Simulation summary

Compound & Space group & Case & Method & Result \\
\hline
tetragonal Na$_{2}$Cs$_{2}$SeTe & P4mm & - & DFT-LDA & calculated smallest direct gap 1.813 eV \\
monoclinic In$_{2}$B$_{2}$PAs$_{3}$ & Cm & - & TASK & mean electron mass 0.25 m_e \\
ZnAl2Te4 & P-42m & - & DFT (PBEsol) & static permittivity 11 \\
Sn3SiGe4 & Pm & - & DFT (r2SCAN) & volume 27 Å³/atom \\
tetragonal VTa & P4/nmm & 4 + 4 superlattice & DFT (PBEsol) & calculated band gap 0.0 eV \\
monoclinic Rb$_{3}$Cs$_{3}$Cl$_{2}$Br$_{4}$ & C2 & - & DFT (PBEsol) & shear modulus (Hill average) 6.55 GPa; Young's modulus (Hill average) 16.94 GPa; highest zone-centre vibration of the computed cell 115.1 cm⁻¹; energy of mixing from Cs3ClBr2 and Rb3ClBr2 in the Immm structure 3.735 meV/atom; Poisson's ratio (Hill average) 0.292; longitudinal speed of sound in a polycrystal 2.529 km/s \\
InSb3STe5 & Cm & - & rVV10 & volume 32 Å³/atom \\
orthorhombic BAl$_{2}$N$_{3}$ & Cmc2$_{1}$ & - & PET-OMAD-S (machine-learned potential) & mean lattice thermal conductivity at 300 K 95.65 W/(m K); mean lattice thermal conductivity at 300 K with a single isotope of each element 96.78 W/(m K) \\